Simulation summary

bare Ru(0001), reaction C4H11OSi* + H2O → SiMe3(OMe) + OH* at a full inhibitor layer of methoxytrimethylsilane (bound by SiMe3(OMe) → SiC4H11O* + ½ H2; 2.5 per nm²), 1.57 nm² cell | r2SCAN+rVV10 (remark: this method missed its lab check on layers' densities and losses; some of the layer's molecules broke further as it was packed) | transition-state energy (relative to the separated reactants): 0.42 eV | reaction energy (from the separated reactants to the adsorbed products): -0.38 eV | reaction energy (from the separated reactants to the separated products): 0.53 eV | reaction energy (from the separated reactants to the separated products, with the surface annealed): 0.39 eV | desorption energy of the gaseous product: 0.91 eV
OH-terminated amorphous SiO$_{2}$ (4.1 OH nm⁻²), reaction [C8H10O2Si]H* + RuO4 → [C8H10O2Si]ORuO2(OH)* at a full inhibitor layer of trimethoxy(phenyl)silane (bound by SiPh(OMe)3 + H* → SiC8H11O2* + CH4O; 2.1 per nm²), less one molecule per cell,, 1.45 nm² surface unit cell | optB88-vdW//r2SCAN+rVV10 (remark: not checked against measurements; a lower path may exist; one patch of a glass that a learned potential made; the reference layer relaxed to a lower form; the slab has a lower form) | transition-state energy (relative to the separated reactants): 0.45 eV | activation barrier (from the adsorbed state): 1.12 eV
bare amorphous HfO$_{2}$ surface, reaction [C2H6N]* + MoO2Cl2 → Cl* + [C2H6N]MoO2Cl at a full inhibitor layer of (dimethylamino)trimethylsilane (bound by SiMe3(NMe2) → SiC3H9* + C2H6N*; 0.8 per nm²), 1.19 nm² surface unit cell | rev-vdW-DF2//r2SCAN+rVV10 (remark: not checked against measurements; from a constrained structure, not a true saddle; one patch of a glass that a learned potential made) | transition-state energy (relative to the separated reactants): -0.05 eV | activation barrier (from the adsorbed state): 1.21 eV
hydroxylated monoclinic ZrO2(-111), with 4.5 bridging OH per nm², reaction O-H* + Ru(EtCp)2 → O-Ru(EtCp)* + EtCpH (Ru(EtCp)2 = bis(ethylcyclopentadienyl)ruthenium) at a full inhibitor layer of (dimethylamino)trimethylsilane (bound by SiMe3(NMe2) + H* → SiC3H9* + C2H7N; 3.0 per nm²), 1.33 nm² cell | r2SCAN+rVV10 (remark: not checked against measurements; from a constrained structure, not a true saddle) | transition-state energy (relative to the separated reactants): 5.45 eV | activation barrier (from the adsorbed state): 6.04 eV | shift of the transition-state energy by the inhibitor (inhibited less uninhibited surface, each at its best site): 4.67 eV
a-Hf$_{2}$Si$_{2}$O$_{5}$N$_{2}$, reaction Hf-N + NH3 → Hf-NH2 + H-N of one molecule with one Hf-N bond, one bond chosen as representative, 2.33 Å long, coordination 6 O + 1 N at the attacked Hf and 1 Si + 3 Hf at the leaving N, angles to the bond at that N 90°, 101°, 114° | r2SCAN on r2SCAN+rVV10 geometries (remark: barely checked against measurements; a learned potential made the glass; other bonds change too; probably about 0.2 eV too low, to judge by coupled cluster on molecules; the search is unsure in glasses with a metal; includes a lasting rearrangement of the glass) | transition-state energy (relative to the free gas and the empty glass): 2.16 eV
OH-terminated amorphous Al$_{2}$O$_{3}$ (7.2 OH nm⁻²), reaction O-H* + Mo(PhEt)2 → O-Mo(PhEt)(PhEt·H)* (Mo(PhEt)2 = bis(ethylbenzene)molybdenum) at a full inhibitor layer of ethanol (bound by EtOH + OH* → C2H5O* + H2O; 5.4 per nm²), 1.11 nm² surface unit cell | r2SCAN+rVV10 (remark: not checked against measurements; a spectator ligand has slipped on or left its metal; from a constrained structure, not a true saddle; one patch of a glass that a learned potential made; the slab has a lower form) | transition-state energy (relative to the separated reactants): 2.64 eV | shift of the transition-state energy by the inhibitor (inhibited less uninhibited surface, each at its best site): 2.37 eV
bare Mo(110), reaction GaMe3 → GaMe2* + Me* (GaMe3 = trimethylgallium) at a full inhibitor layer of butanethiol (bound by BuSH → C4H9S* + ½ H2; 5.9 per nm²), 1.54 nm² cell | optB88-vdW//r2SCAN+rVV10 (remark: not checked against measurements; a higher saddle may lie on the way; the inhibitors move aside, over an unknown barrier; the top may be a constrained point on the way into the layer) | transition-state energy (relative to the separated reactants): 2.10 eV
pristine (100) surface of TiN, reaction MoCl5 → MoCl4* + Cl* at a full inhibitor layer of pivalic acid (bound by tBuCOOH → C5H9O2* + ½ H2; 3.9 per nm²), 1.78 nm² surface unit cell | rev-vdW-DF2//r2SCAN+rVV10 (remark: not checked against measurements; an unconfirmed saddle; the reference layer relaxed to a lower form) | transition-state energy (relative to the separated reactants): 0.57 eV | shift of the transition-state energy by the inhibitor (inhibited less uninhibited surface, each at its best site): 5.40 eV
a-SiOCN (11 at.% H, Si$_{40}$O$_{40}$N$_{18}$C$_{10}$H$_{14}$ supercell), reaction Si-C + H2 → Si-H + H-C of one molecule with one Si-C bond, at a single typical bond 1.84 Å long, where the attacked Si has 1 Si–O, 2 Si–N and 1 Si–C bonds and the leaving C has 2 C–H and 2 C–Si bonds, the reacting one at 106°, 113° and 114° to the others | r2SCAN+rVV10 (remark: barely checked against measurements; the glass is a bond-switching model; other bonds change too; probably about 0.2 eV too low, to judge by coupled cluster on molecules) | transition-state energy (relative to the free gas and the empty glass): 3.24 eV | activation barrier (from the molecule's lowest state beside the bond): 3.36 eV
OH-terminated amorphous Ta$_{2}$O$_{5}$ (4.7 OH nm⁻²), reaction [C2H5O]* + MoCl5 → Cl* + [C2H5O]MoCl4 at a full inhibitor layer of ethanol (bound by EtOH + OH* → C2H5O* + H2O; 4.7 per nm²), 1.27 nm² surface unit cell | HSE06-D3(BJ)//r2SCAN+rVV10 (remark: not checked against measurements; a higher saddle may lie on the way; from a constrained structure, not a true saddle; one patch of a glass that a learned potential made; the products lie above the transition state; the slab has a lower form; the top may be a constrained point on the way into the layer) | transition-state energy (relative to the separated reactants): -0.58 eV
amorphous Si$_{3}$N$_{4}$ film surface with NH$_{2}$ and NH site densities of 4.3 and 4.3 nm⁻², respectively, reaction Mo(CO)6 → Mo(CO)5* + CO at a full inhibitor layer of methanesulfonic acid (bound by MeSO3H + NH2* → CH3SO3* + NH3; 3.4 per nm²), less one molecule per cell,, 1.16 nm² surface unit cell | optB88-vdW//r2SCAN+rVV10 (remark: not checked against measurements; its edge-sharing tetrahedra may be unusually reactive; one patch of a glass that a learned potential made; the slab has a lower form) | transition-state energy (relative to the separated reactants): 0.64 eV | activation barrier (from the adsorbed state): 1.50 eV | shift of the transition-state energy by the inhibitor (inhibited less uninhibited surface, each at its best site): 0.21 eV | reaction energy (from the separated reactants to the adsorbed products): 0.19 eV | reaction energy (from the separated reactants to the separated products): 0.37 eV
clean (110) surface of tungsten, reaction Mo(cht)(CO)3 → Mo(cht)(CO)2* + CO* (Mo(cht)(CO)3 = tricarbonyl(cycloheptatriene)molybdenum) at a full inhibitor layer of acetic acid (bound by AcOH → C2H3O2* + ½ H2; 7.4 per nm²), 1.48 nm² surface unit cell | rev-vdW-DF2//r2SCAN+rVV10 (remark: not checked against measurements; from a constrained structure, not a true saddle) | transition-state energy (relative to the separated reactants): 6.27 eV | activation barrier (from the adsorbed state): 6.84 eV | shift of the transition-state energy by the inhibitor (inhibited less uninhibited surface, each at its best site): 11.49 eV
clean (0001) surface of cobalt, reaction MoOCl4 → MoOCl3* + Cl*, 0.84 nm² surface unit cell | optB88-vdW//r2SCAN+rVV10 (remark: r2SCAN+rVV10 missed its lab check on barriers; a lower path may exist; its electronic state is in doubt) | transition-state energy (relative to the separated reactants): -3.27 eV
hydrogenated amorphous silicon carbon nitride (SiCN:H) with 21 at.% H (model composition Si$_{46}$N$_{32}$C$_{26}$H$_{28}$), reaction Si-H + HF → Si-F + H2 of one molecule with one Si-H bond, at one 1.49 Å bond picked as typical, with the attacked Si bonded to H at 1.49, N at 1.81, C at 1.94 and C at 2.13 Å, and the leaving H to 1 Si | rev-vdW-DF2 on r2SCAN+rVV10 geometries (remark: barely checked against measurements; the glass is a bond-switching model; this glass's gap and easiest reactions may be those of defects; probably about 0.2 eV too low, to judge by coupled cluster on molecules) | transition-state energy (relative to the free gas and the empty glass): 0.90 eV | activation barrier (from the molecule's lowest state beside the bond): 1.95 eV
amorphous Al2SiO5, reaction Si-O + NH3 → Si-NH2 + H-O of one molecule with one Si-O bond, mean over 3 typical bonds | r2SCAN on r2SCAN+rVV10 geometries (remark: barely checked against measurements; a learned potential made the glass; probably about 0.2 eV too low, to judge by coupled cluster on molecules; the search is unsure in glasses with a metal; at some sites the attacked bond doesn't fully break; at some sites a higher saddle may lie on the way) | transition-state energy (relative to the free gas and the empty glass): 2.46 eV